DFT results

| crystal | symmetry | case | functional | remark | principal ⁴⁷Ti hyperfine value (smallest in size) [MHz] | principal ⁴⁷Ti hyperfine value (middle in size) [MHz] | principal ⁴⁷Ti hyperfine value (largest in size) [MHz] | core-polarization part of the isotropic ⁴⁷Ti hyperfine coupling [MHz] |
|---|---|---|---|---|---|---|---|---|
| anatase TiO2 | I41/amd | Mg on Ti's site next to N on O's site, charge 0, spin 1/2, about Cs symmetry, nucleus: Ti with 5 O at 1.85 to 2.11 Å and 1 N at 1.95 Å, 1.95 Å from the atom with the most spin | DFT-HSE06 | - | 3.61 | 3.76 | 4.48 | -1.39 |
| HfO2 | Pca21 | N on O's site next to Ti on Hf's site, charge 0, spin 1/2, on the O site with 3 Hf at a mean 2.10 Å, about C1 symmetry, nucleus: Ti with 1 N at 1.94 Å and 6 O at 2.03 to 2.28 Å, part of the defect, 1.94 Å from the atom with the most spin | DFT-HSE06 | transition-metal guests' couplings missed their lab check; this charge is never the stable one; the electron may be partly the host's own | 3.85 | 4.56 | 5.27 | -1.58 |